Q: What does HSE06 give for substitutional N on the O site near the a-SiO2/a-InGaZnO4 interface, model 2 (6.4 Å into the amorphous InGaZnO4 from interface 1) (remark: one site in one model; a metastable level; this method missed its lab check)?
A: The transition level above valence band of amorphous InGaZnO4 (0/-1) is 1.24 eV.

Q: What does TASK give for an O vacancy with added H near the interface of amorphous HfO2 on amorphous InGaZnO4 (1.0 Å into the amorphous InGaZnO4 from interface 1) (remark: one site in one model; one charge is only metastable; the glass itself may hold the carrier; the same calculation in HSE06 missed its lab check)?
A: The transition level above valence band of amorphous InGaZnO4 (0/-1) is 2.50 eV.

Task: estimate the HISS result for oxygen vacancy (V_O) close to the interface between amorphous Al2O3 and amorphous InGaZnO4 (6.4 Å into the amorphous InGaZnO4 from interface 1, at a site bonded to 2 In + 2 Zn) (remark: one site in one model; a metastable level in HSE06; the glass itself may hold the carrier; the same calculation in HSE06 missed its lab check).
Answer: transition level above valence band of amorphous InGaZnO4 (+1/0) 2.87 eV